When Nb_Sc in cubic ScFe4Ga in No. 216 (1 of 4 replaced) is calculated with PBEsol+DMFT, the largest persistent d-electron local moment in the paramagnet is 1.442 Bohr magnetons and the max. instantaneous d moment is 2.199 Bohr magnetons.

We ran r2SCAN meta-GGA on tetragonal K3ZnF6 in No. 87 and found that its electronic density of states near the Fermi level (within about 0.4 eV) is 0.566 states/eV per atom.

When the (11-20) surface of KScO2 in P63/mmc (8.0 Å film) is calculated with r2SCAN meta-GGA, the calculated Eg^dir is 2.848 eV.

When Sc4Si3GeO14 in P1 is calculated with rigid-ion Morse (force field), the K0 is 150 GPa.

We ran r²SCAN+SOC on v_Sc^× (13-fold site) in tetragonal Sc3Ru2Au in No. 123 (simulation box of 24 atoms) and found that its electronic density of states near the Fermi level (within about 0.4 eV) is 0.483 states/eV per atom.

We ran HSE06+D3(BJ) on monoclinic Sb4As2TeSe3 in No. 8 (remark: doubtful: it includes the strain energy of another functional's geometry) and found that its ΔH_mix relative to Sb2AsTe2 (C2/m) and Sb2AsSe2 (C2/m) is 12.56 meV per atom.

We ran DD-RSH-CAM on Br_O in γ-magnesium orthogermanate (1 of 32 replaced) (remark: doubtful) and found that its calculated largest gap near EF is 3.008 eV. When Mg2GeO4 (spinel, Fd-3m) is measured, the optical gap is 5.1 eV (film, spectroscopic ellipsometry).

We ran r2SCAN meta-GGA on La4IrRh3Au2 in Cm and found that its electronic density of states near the Fermi level (within about 0.4 eV) is 0.599 states/eV per atom, its VRH shear modulus G is 19.05 GPa, its isotropic Young's modulus in the Voigt–Reuss–Hill (VRH) scheme is 52.85 GPa, its ΔH_mix relative to La2Rh2Au (Cmmm) and La2Ir2Au (Cmmm) is 1.212 meV per atom, its ν_VRH is 0.387 and its polycrystalline longitudinal elastic wave velocity vl is 3.158 km/s.